{"formula": "Sr3Au8Ga3", "sg": "C2/m", "xc": "r²SCAN", "D(EF) [per eV per atom]": 0.39}
{"formula": "VCoP2", "sg": "Pmc21", "xc": "r²SCAN", "average QTAIM atomic volume of V [Å³]": 9.1, "average QTAIM atomic volume of Co [Å³]": 9.9, "average QTAIM atomic volume of P [Å³]": 15.2}